Computed values

tetragonal TiFePt$_2$ (space group I4/mmm, #139); DFT-LDA (remark: doubtful: it includes the strain energy of another functional's geometry); formation energy: -0.7 eV per atom
triclinic Al$_4$In$_2$N$_5$As (space group P1, #1); MACE-MPA-0 (machine-learned potential); formation energy: -0.7 eV per atom
orthorhombic InGaS$_2$Se (space group Cmc2$_1$, #36); r²SCAN+D3(BJ); formation energy: -0.8 eV per atom
La2Pd5Pt3Al6 (space group Pm); WC (remark: doubtful: it includes the strain energy of another functional's geometry); formation energy: -0.9 eV per atom
orthorhombic ZrTi$_2$Ni$_4$Si$_4$ (space group Immm, #71); PET-OMat-S (machine-learned potential); formation energy: -0.8 eV per atom
trigonal Au$_5$Ag$_6$In$_3$ (space group P3m1, #156); GGA-PBEsol; formation energy: 0.0 eV per atom
tetragonal SrPd$_2$P$_4$ (space group I4/mmm, #139); OFR2; formation energy: -0.6 eV per atom
monoclinic ordered Al$_{0.5}$Ga$_{1.5}$Te$_5$ (space group Cm, #8); TM (remark: doubtful: it includes the strain energy of another functional's geometry); formation energy: -0.3 eV per atom
orthorhombic MnNiCo$_6$B$_4$ (space group Amm2, #38); GGA-PBEsol; formation energy: -0.3 eV per atom
Ba2AuSe (space group Cmcm); HSE (remark: doubtful: it includes the strain energy of another functional's geometry); formation energy: -1.4 eV per atom
tetragonal VRh$_2$Ga (space group P4/mmm, #123); DFT-LDA (remark: doubtful: it includes the strain energy of another functional's geometry); formation energy: -0.6 eV per atom
monoclinic Hf$_2$CoSi$_2$ (space group C2/m, #12); GGA-PBEsol; formation energy: -0.9 eV per atom